Within the study of doping limits (r2SCAN+rVV10, against HSE06's band edges), K<sub>3</sub>NaSn<sub>2</sub>S<sub>6</sub> (space group C2/m) is found to have a p-type doping limit above the valence-band top of 0.91 eV, a n-type doping limit below the conduction-band bottom of 0.36 eV and a higher doping limit of 0.91 eV. Within r2SCAN, a (011) slab of Zn<sub>4</sub>V<sub>2</sub>O<sub>9</sub> (space group P2<sub>1</sub>) is found to have a surface energy of 0.81 J/m2.